ωB97X-D3(BJ) predicts that gaseous P2 (name: diphosphorus) has a Hirshfeld charge per P atom of 0.00 e.